Compound  Space group  System  Theory  Remark  Result
Nb2 Pd1 S4 Se2  C2/m  Ga_Pd, 1 in 5  TM  doubtful: it includes the strain energy of another functional's geometry  substitution energy 0.3 eV
Be1 Ge1 Te4 Tl2 (001) surface  I-42m  16.4 Å film  r²SCAN  -  ionisation energy 4.9 eV
Al4 Co1 Ni4 Ti1  Cm  -  vdW-DF2  doubtful: it includes the strain energy of another functional's geometry  formation energy from the elements -0.5 eV/atom
HfSnSe4  P-3m1  -  r2SCAN+rVV10  -  theoretical widest DOS gap near the Fermi level EF 0.636 eV; theoretical HOMO-LUMO gap 0.636 eV
In5 Ni2 Zr1 (100) surface  I4/mmm  8.6 Å film  r²SCAN  -  workfunction 4.3 eV
Si5 Ta4 V2  C2/c  As_Si (next to 3 Si, 5 Ta and 2 V), 1 in 20  HSE06  -  substitution energy 0.6 eV
Cs1 Cu3 K2 Sb2  R-3m  -  HSE06  -  theoretical widest DOS gap near the Fermi level EF 1.746 eV; theoretical HOMO-LUMO gap 1.746 eV
Ge6 V1 Zr2  C222  -  HSE06  -  near-Fermi-level density of states (DOS, window half-width ≈ 0.4 eV) 0.306 states/eV per atom